| formula | space group | method | wavelength of the dip in R(λ) [nm] | reflectance R(λ_dip) [%] |
|---|---|---|---|---|
| Ba3Ge2Bi3 | C2/m, No. 12 | r2SCAN+rVV10 | 570 | 41 |
| InZrS2 | P3m1, No. 156 | r2SCAN+rVV10 | 580 | 26 |
| CoO2 (cobalt(IV) oxide) | Pnnm, No. 58 | r2SCAN+U | 530 | 28 |
| Lu2RuRh | Fm-3m, No. 225 | DFT-r2SCAN | 400 | 32 |
| Ti5WC6 | C2/m, No. 12 | DFT-r2SCAN | 740 | 36 |
| LiPrGe2 | Pnma, No. 62 | DFT-r2SCAN | 500 | 44 |
| Sr2PdAuAl4 | Amm2 | DFT-r2SCAN | 520 | 42 |
| Pd6BiSb2 | P-62m, No. 189 | DFT-r2SCAN | 430 | 40 |
| BaAg2In4 | Cmmm, No. 65 | DFT-r2SCAN | 390 | 71 |
| Hf2GaAs3 | P-4m2, No. 115 | DFT-r2SCAN | 570 | 40 |
| Mg4Rh2GaAl | P-6m2, No. 187 | DFT-r2SCAN | 610 | 51 |
| Rh2PtB2 | Cc, No. 9 | DFT-r2SCAN | 520 | 41 |
| SrPdAgGe2 | I-4m2, No. 119 | DFT-r2SCAN | 500 | 34 |
| EuGe2-type CaSi2 | P-3m1 | DFT-r2SCAN | 460 | 39 |
| CaAgAuGa2 | Imm2, No. 44 | DFT-r2SCAN | 720 | 59 |
| Mg4PdAg2Au | R-3m, No. 166 | DFT-r2SCAN | 570 | 69 |
| Hf2BTe | R-3m, No. 166 | DFT-r2SCAN | 550 | 35 |
| Cu7Si2 | P-3m1, No. 164 | DFT-r2SCAN | 600 | 36 |
| K2LiTlSb2 | Ibam | r2SCAN+rVV10 | 540 | 30 |
| PdZr2Se6 | C2/m, No. 12 | r2SCAN+rVV10 | 700 | 31 |
| Ca6AuBi5 | Cmmm | r2SCAN+rVV10 | 400 | 30 |
| Na2Sc2Bi2O | I4/mmm | DFT-r2SCAN | 600 | 28 |
| Sc4GaCSb | Cmcm, No. 63 | DFT-r2SCAN | 560 | 40 |
| LaScSb | P4/nmm | r2SCAN+rVV10 | 540 | 33 |